r²SCAN shifted to the HSE06 gap run on Ce₆MnSi₂S₁₄ [#143] finished: zero-frequency electronic refractive index = 2.42, electronic contribution to the dielectric constant = 5.83, refractive index at 589 nm = 2.55, static electronic birefringence = 0.000, 589 nm birefringence = 0.020, lowest photon energy with direct absorption coefficient α_dir ≥ 1 μm⁻¹ = 2.40 eV
r²SCAN+rVV10 run on HgBr₂ [#164] finished: ρ = 6.80 g/cm3; vs measured: HgBr2 (rhombic, Cmc21): density = 6.109 g/cm³ (298 K)
r2SCAN run on La2Ni3AgGe4 [P-4m2] finished: resistivity–mean free path product along the worst axis = 21.5 ×10⁻¹⁶ Ω m²
r2SCAN run on SrCu₂BSe₄ [#121] finished: nearest-neighbour bond length d(B–Se) = 2.06 angstrom, nearest-neighbour bond length d(Cu–Se) = 2.48 angstrom, nearest-neighbour bond length d(Sr–Se) = 3.08 angstrom
r2SCAN run on SrCdF₄ [#88] finished: E(VB) − E(VB−1) = 0.00 eV
HSE06 run on La2(CN2)3 [C2/m] finished: calculated energy gap = 3.8 eV
r2SCAN run on Ag2Ga2SeS3 [C2] finished: E(VB) − E(VB−1) = 0.16 eV
r2SCAN run on half-Heusler HfIrAs [#216] finished: DOS at E_F with SOC = 0.00 per eV per atom
r²SCAN+rVV10 run on Rb₂PaBr₄Cl₂ [#12] finished: energy offset ΔE to the next same-spin valence band = 2.47 eV, energy separation between the spin-up and spin-down valence-band maxima = 2.49 eV
r²SCAN+rVV10 run on PtTeCl [#131] finished: ε_2^inter(0.5 eV) = 6.5, ε_2^inter(0.75 eV) = 2.8, ε_2^inter(1 eV) = 2.7, ε_2^inter(1.25 eV) = 1.7, ε_2^inter(1.5 eV) = 1.1, ε_2^inter(2 eV) = 1.5
r2SCAN run on MoMnB₂ [#38] finished: Mo 4d contribution to N(E_F) in states per eV per Mo atom = 0.44, Mn 3d contribution to N(E_F) in states per eV per Mn atom = 0.32, B 2p contribution to N(E_F) in states per eV per B atom = 0.050
r2SCAN run on Li15Au4 [I-43d] finished: Au 5d contribution to N(E_F) in states per eV per Au atom = 0.032
r2SCAN run on Y₃Re₂O₁₀ [#12] finished: magnitude of m_s(Re) with SOC = 0.15 Bohr magnetons
r2SCAN run on YZr₅N₆ [#12] finished: incompressibility = 246 GPa
r2SCAN run on FeRh₄PdGa₂ [#123] finished: Fe 3d contribution to N(E_F) in states per eV per Fe atom = 0.17, Rh 4d contribution to N(E_F) in states per eV per Rh atom = 0.49, Pd 4d contribution to N(E_F) in states per eV per Pd atom = 0.66, Ga 4s contribution to N(E_F) in states per eV per Ga atom = 0.018, Ga 4p contribution to N(E_F) in states per eV per Ga atom = 0.11
r²SCAN+rVV10 run on C₁₈H₂₈MnN₆O₂S₂ [#2] finished: C45 = 3.8 GPa, C46 = -1.8 GPa, C56 = -1.3 GPa
r2SCAN run on SrRhIrSn₂ [#129] finished: ε_2^inter(3 eV) = 7.6, ε_2^inter(5 eV) = 5.6
r2SCAN run on Gd₂(CN₂)₃ [#167] finished: ΔH_f = -0.9 eV atom⁻¹
r²SCAN+rVV10 run on rock-salt BaO [Fm-3m] finished: average volume per atom = 21 Å³/atom
r2SCAN run on Cs3SrMg2H9 [P-3m1] finished: average electron effective mass = 0.39 m_0
r²SCAN+U run on Ba₂MnHfO₆ [#225] finished: electron occupation of the 2p subshell per oxygen atom = 5.1, occupied O 2p band centre relative to the VBM = -1.94 eV
r²SCAN+rVV10 run on GaAlSe₃ [#9] finished: hole effective mass m_h* at 6° from [001] = 0.46 m_0, effective mass of holes in the b direction = 3.6 m_0, hole eff. mass (6° from bc-plane normal) = 8.1 m_0
r2SCAN run on SrNiPt₂Ga₄ [#166] finished: C11 = 178 GPa, C12 = 91.1 GPa, C13 = 44.0 GPa, C33 = 113 GPa, C44 = 30.9 GPa, C14 = -24.0 GPa
r2SCAN run on Sr3ZnIn3 [C2/m] finished: electron occupation of the 3d subshell per zinc atom = 10, E_F-referenced center of mass of the occupied Zn 3d partial DOS = -7.19 eV, electron occupation of the 5s subshell per indium atom = 1.5, E_F-referenced center of mass of the occupied In 5s partial DOS = -5.23 eV, electron occupation of the 5p subshell per indium atom = 3.0, E_F-referenced center of mass of the occupied In 5p partial DOS = -1.40 eV